1. W(110) (clean surface), reaction AlMe3 → C3H8Al* + H* (by C-H scission; AlMe3 = trimethylaluminium) at a full inhibitor layer of butanethiol (bound by BuSH → C4H9S* + ½ H2; 6.1 per nm²), less one molecule per cell,, at a gas pressure of 10 Pa, in a 1.48 nm² simulation cell: transition-state theory on r²SCAN+rVV10 (remark: not checked against measurements; from a constrained structure, not a true saddle; the inhibitors move aside, over an unknown barrier; the reference layer relaxed to a lower form; the top may be a constrained point on the way into the layer; with estimated vibrations) log10 of the prefactor of the reaction from the adsorbed state in s⁻¹ (250 °C) 12.1
2. amorphous Al₂O₃ with 7.2 OH per 100 Å² of surface, reaction O-[C6H12BO2]* + MoO2Cl2 → O-MoOCl2(O[C6H12BO2])* at a full inhibitor layer of pinacolborane (bound by HBpin + H* → BC6H12O2* + H2; 2.7 per nm²), less one molecule per cell,, at a gas pressure of 10 Pa, in a 1.11 nm² simulation cell: transition-state theory on r²SCAN+rVV10 (remark: not checked against measurements; one patch of a glass that a learned potential made; the slab has a lower form; with estimated vibrations) log10 of the prefactor of the reaction from the adsorbed state in s⁻¹ (400 °C) 13.2, log10 of the rate constant of the reaction from the adsorbed state in s⁻¹ (400 °C) -2.3
3. Cu(111) (clean surface), reaction [C4H9S]* + SiH(NMe2)3 → NMe2* + [C4H9S]SiH(NMe2)2 (SiH(NMe2)3 = tris(dimethylamino)silane) at a full inhibitor layer of butanethiol (bound by BuSH → C4H9S* + ½ H2; 6.1 per nm²), at a gas pressure of 10 Pa, in a 1.48 nm² simulation cell: transition-state theory on r²SCAN+rVV10 (remark: not checked against measurements; a surface atom is drawn up, over an unknown barrier; an inhibitor lifts off the surface, over an unknown barrier; from a constrained structure, not a true saddle; with estimated vibrations) log10 of the prefactor of the reaction from the adsorbed state in s⁻¹ (250 °C) 12.1, log10 of the rate constant of the reaction from the adsorbed state in s⁻¹ (250 °C) -40.8
4. bare TiN(100), reaction [C2H5O]* + Ru(chd)(CO)3 → [C2H5O]Ru(chd)(CO)2* + CO (Ru(chd)(CO)3 = tricarbonyl(1,3-cyclohexadiene)ruthenium) at a full inhibitor layer of ethanol (bound by EtOH → C2H5O* + ½ H2; 6.7 per nm²), less one molecule per cell,, 1.78 nm² cell, gas at 10 Pa: transition-state theory on r²SCAN+rVV10 (remark: not checked against measurements; from a constrained structure, not a true saddle; with estimated vibrations) log10 of the prefactor of the reaction from the adsorbed state in s⁻¹ (250 °C) 11.3, log10 of the rate constant of the reaction from the adsorbed state in s⁻¹ (250 °C) -23.0
5. (0001)-oriented Ru with a (2×2) superstructure of hcp-bound O (one O per four surface Ru atoms), reaction Ru(EtCp)2 → C14H17Ru* + H* (by C-H scission, with the H going to the surface's O; Ru(EtCp)2 = bis(ethylcyclopentadienyl)ruthenium) at a full inhibitor layer of butanethiol (bound by BuSH → C4H9S* + ½ H2; 5.7 per nm²), less one molecule per cell,, at a gas pressure of 10 Pa, in a 1.76 nm² simulation cell: transition-state theory on r²SCAN+rVV10 (remark: not checked against measurements; from a constrained structure, not a true saddle; the inhibitors move aside, over an unknown barrier; the reference layer relaxed to a lower form; with estimated vibrations) log10 of the prefactor of the reaction from the adsorbed state in s⁻¹ (250 °C) 13.5, log10 of the rate constant of the reaction from the adsorbed state in s⁻¹ (250 °C) -19.3
6. amorphous HfO2 with 6.7 OH per nm², reaction O-H* + Hf(NEtMe)4 → O-Hf(NEtMe)3* + HNEtMe (Hf(NEtMe)4 = tetrakis(ethylmethylamido)hafnium), 1.19 nm² cell, gas at 10 Pa: transition-state theory on r²SCAN+rVV10 (remark: this method missed its lab check on sticking probabilities; an upper limit; crowded by its periodic images; includes a rearrangement of the surface; one patch of a glass that a learned potential made) log10 of the prefactor of the reaction from the adsorbed state in s⁻¹ (250 °C) 12.3, log10 of the rate constant of the reaction from the adsorbed state in s⁻¹ (250 °C) 12.6
7. amorphous SiO2 with 4.1 OH per nm², reaction O-[C3H9Si]* + Mo(MeCp)(CO)2(NO) → O-Mo(CO)2(NO)* + [C3H9Si]MeCp (Mo(MeCp)(CO)2(NO) = dicarbonyl(methylcyclopentadienyl)(nitrosyl)molybdenum) at a full inhibitor layer of (dimethylamino)trimethylsilane (bound by SiMe3(NMe2) + H* → SiC3H9* + C2H7N; 2.8 per nm²), 1.45 nm² cell, gas at 10 Pa: transition-state theory on r²SCAN+rVV10 (remark: not checked against measurements; from a constrained structure, not a true saddle; one patch of a glass that a learned potential made; the slab has a lower form; with estimated vibrations) log10 of the prefactor of the reaction from the adsorbed state in s⁻¹ (250 °C) 12.8, log10 of the rate constant of the reaction from the adsorbed state in s⁻¹ (250 °C) -26.9